Simulation summary

When SrGeO3 (space group P-1) is calculated with G0W0 from r2SCAN, before the exciton, the calculated band gap by G0W0, before the exciton is 6.55 eV.

When CsPb2Nb3O10 (space group Pmc21) is calculated with G0W0 from r2SCAN, before the exciton, the calculated band gap by G0W0, before the exciton is 3.34 eV.

When LiCuO₂ (space group P2₁/c) is calculated with G0W0 from r2SCAN, before the exciton, the calculated band gap by G0W0, before the exciton is 1.70 eV.

We ran G0W0 from r2SCAN, before the exciton on Na4ZnPCl3 (space group P63/mmc) and found that its calculated band gap by G0W0, before the exciton is 3.27 eV.

When Mg₂Ga₂O₅ (space group P2₁) is calculated with G0W0 from r2SCAN, before the exciton, the calculated band gap by G0W0, before the exciton is 5.82 eV.

We ran G0W0 from r2SCAN, before the exciton on KMgRhF₆ (space group P312) and found that its calculated band gap by G0W0, before the exciton is 6.65 eV.

When KYO₂ (space group P6₃/mmc) is calculated with G0W0 from r2SCAN, before the exciton, the calculated band gap by G0W0, before the exciton is 6.46 eV.

We ran G0W0 from r2SCAN, before the exciton on NaPdPCl₆ (space group P1̄) and found that its calculated band gap by G0W0, before the exciton is 4.18 eV.

When CsI₂Br (space group R3m) is calculated with G0W0 from r2SCAN, before the exciton, the calculated band gap by G0W0, before the exciton is 3.67 eV.

When cubic pyrochlore Sc₂Ge₂O₇ is calculated with G0W0 from r2SCAN, before the exciton, the calculated band gap by G0W0, before the exciton is 6.44 eV.

When Cs₂LiVO₄ (space group Cmc2₁) is calculated with G0W0 from r2SCAN, before the exciton, the calculated band gap by G0W0, before the exciton is 6.76 eV.

When Bi₂Br₃Cl₃ (space group P3̄) is calculated with G0W0 from r2SCAN, before the exciton, the calculated band gap by G0W0, before the exciton is 4.76 eV.

When CsNbO₂F₂ (space group P31m) is calculated with G0W0 from r2SCAN, before the exciton, the calculated band gap by G0W0, before the exciton is 5.54 eV.

We ran G0W0 from r2SCAN, before the exciton on Na₂TiSe₂S (space group Imm2) and found that its calculated band gap by G0W0, before the exciton is 2.53 eV.

When ScInBr₆ (space group R3) is calculated with G0W0 from r2SCAN, before the exciton, the calculated band gap by G0W0, before the exciton is 4.87 eV.

When CsHg5Cl11 (space group C2/m) is calculated with G0W0 from r2SCAN, before the exciton, the calculated band gap by G0W0, before the exciton is 4.96 eV.